DFT results

crystal  case  functional  remark  result
bare Mo(110)  ordered monolayer of the phosphonic acid C12H27O3P (R-PO(OH)2 → RPO3* + H2, R = dodecyl), 4.09 molecules per nm², 2 per cell  optB88-vdW on rev-vdW-DF2 geometries  this kind of calculation missed its lab check; such changes were mostly too negative; noisy by about 0.05 eV  change in work function on coating -1.52 eV
pristine Cu(100)  ordered monolayer of the thiol C4H10S (R-SH → RS* + ½ H2, R = butyl), 5.26 molecules per nm², 2 per cell  rev-vdW-DF2  this kind of calculation missed its lab check; without the metal adatoms that real thiolates bind; such changes were mostly too negative  change in work function on coating -1.80 eV
bare m-HfO2(-111) surface  ordered monolayer of the thiol C12H10S (R-SH → RS* + H*, R = biphenyl-4-yl, H* on a surface anion), 2.29 molecules per nm², 1 per cell  BEEF-vdW on rev-vdW-DF2 geometries  this kind of calculation missed its lab check; such changes were mostly too negative  change in work function on coating (the step in the vacuum level, with no band bending) -0.59 eV
bare (100) surface of TiN  ordered monolayer of the carboxylic acid C13H26O2 (R-COOH → RCOO* + ½ H2, R = dodecyl), 3.2 molecules per nm², 2 per cell  BEEF-vdW on rev-vdW-DF2 geometries  this kind of calculation missed its lab check; such changes were mostly too negative  change in work function on coating 0.31 eV
pristine Co(0001)  ordered monolayer of the sulfonic acid C18H38O3S (R-SO3H → RSO3* + ½ H2, R = octadecyl), 3.81 molecules per nm², 1 per cell  rev-vdW-DF2  this kind of calculation missed its lab check; such changes were mostly too negative  change in work function on coating -0.53 eV
pristine Ru(0001)  ordered monolayer of the carboxylic acid C9H18O2 (R-COOH → RCOO* + ½ H2, R = octyl), 3.97 molecules per nm², 1 per cell  rev-vdW-DF2  this kind of calculation missed its lab check; such changes were mostly too negative  change in work function on coating -1.60 eV
bare anatase TiO2(101)  ordered monolayer of the thiol C12H23F3S (R-SH → RS* + H*, R = 12,12,12-trifluorododecyl, H* on a surface anion), 3.88 molecules per nm², 3 per cell  rev-vdW-DF2  this kind of calculation missed its lab check; such changes were mostly too negative; protons moved, so the layer isn't quite the equation's product  change in work function on coating (the step in the vacuum level, with no band bending) 0.27 eV
bare α-Al2O3(0001)  ordered monolayer of the thiol C11H25NS (R-SH → RS* + H*, R = 11-aminoundecyl, H* on a surface anion), 5.11 molecules per nm², 1 per cell  optB88-vdW on rev-vdW-DF2 geometries  this kind of calculation missed its lab check; such changes were mostly too negative  change in work function on coating (the step in the vacuum level, with no band bending) 0.16 eV
bare m-WO3(001) surface  ordered monolayer of the sulfonic acid C6H6O3S (R-SO3H → RSO3* + H*, R = phenyl, H* on a surface anion), 3.69 molecules per nm², 2 per cell  rev-vdW-DF2  this kind of calculation missed its lab check; such changes were mostly too negative; protons moved, so the layer isn't quite the equation's product  change in work function on coating (the step in the vacuum level, with no band bending) -2.59 eV
pristine Ag(111)  ordered monolayer of the thiol C4H10S (R-SH → RS* + ½ H2, R = butyl), 4.63 molecules per nm², 1 per cell  r2SCAN+rVV10 on rev-vdW-DF2 geometries  this kind of calculation missed its lab check; without the metal adatoms that real thiolates bind; such changes were mostly too negative  change in work function on coating -0.46 eV
pristine W(110)  ordered monolayer of the sulfonic acid C4H10O3S (R-SO3H → RSO3* + ½ H2, R = butyl), 4.04 molecules per nm², 2 per cell  BEEF-vdW on rev-vdW-DF2 geometries  this kind of calculation missed its lab check; such changes were mostly too negative  change in work function on coating -3.19 eV
(0001)-oriented alpha-quartz SiO2 substrate with 9.7 geminal surface hydroxyls per nm²  ordered monolayer of the aminosilane C10H17NSi (O-H* + R-SiMe2(NMe2) → O-SiMe2R* + HNMe2, R = phenyl), 3.25 molecules per nm², 2 per cell  optB88-vdW on rev-vdW-DF2 geometries  this kind of calculation missed its lab check; such changes were mostly too negative; includes a rearrangement of the surface  change in work function on coating (the step in the vacuum level, with no band bending) -1.48 eV
bare Ta(110)  ordered monolayer of the thiol C10H5F17S (R-SH → RS* + ½ H2, R = 1H,1H,2H,2H-perfluorodecyl), 3.72 molecules per nm², 2 per cell  r2SCAN+rVV10 on rev-vdW-DF2 geometries  this kind of calculation missed its lab check; such changes were mostly too negative  change in work function on coating -0.34 eV